Simulation summary

In_1 on Cu(100) | r²SCAN+rVV10 | nearest-neighbour distance to Cu at the saddle point for the most facile hop 2.57 angstrom | elevation above the unadsorbed surface's outermost atom at the activated state of the easiest hop 2.19 angstrom | Bader charge at the saddle point for the most favorable hop 0.36 e | magnitude of the adatom's Hirshfeld spin moment at the transition state of the lowest-barrier hop 0.00 μ_B
single cobalt adatom on Ta(110) whose surface layer is a quarter Cu | r²SCAN+rVV10 (remark: the adatom is metastable, as it's lower once it enters or rearranges the surface; functionals disagree on its spin; the added element's arrangement is assumed) | d(ad–Cu), shortest, most stable site 2.37 angstrom | vertical distance above the outermost atom of the clean surface, at the minimum-energy site 1.36 angstrom | Bader charge at the lowest-energy site -0.48 e | size of the adatom's Hirshfeld spin moment at its lowest-energy binding site 1.70 μ_B